Calculated properties

Calculations on C18H10Cl2O2S2 (P-1) (-3.6% strain along the [100] axis, no transverse cell relaxation) with HSE06+D3(BJ) (remark: doubtful) yield a mean electron effective mass of 5.86 m_e.

Calculations on chrysene (C18H12) (P = 1.5 GPa) with rVV10 yield a mean electron effective mass of 1.09 m_e.

With r2SCAN, we obtain for Bi3SbV4O16 (P2) (+1.6% biaxial strain in the (100) plane, other dimensions held) a mean electron effective mass of 1.59 m_e.

With PBEsol, we obtain for Zr2N2O (I4/mmm) (remark: doubtful) a mean electron effective mass of 0.32 m_e.